Simulation summary

r2SCAN+rVV10 gives one Br atom on a suspended h-BN monolayer with a N-centred tetravacancy (the N and its three nearest neighbours removed) (remark: not checked against measurements; roughly relaxed, and needn't be a minimum or a saddle) an energy relative to the free atom (held at the neck of the widest channel) of -1.28 eV.
PBE0-D3(BJ)/SMD//B3LYP-D4 gives HF-induced splitting of Si(OH)<sub>2</sub>F-OSi(OH)<sub>3</sub> (SiO<sub>2</sub> model cluster) at its Si–O bond under aqueous conditions (1 M etchant, 4 more waters treated explicitly, associative channel) (remark: this method missed its lab check) a Gibbs energy of the product complex relative to the separated reactants (25 °C) of 5.9 kJ/mol.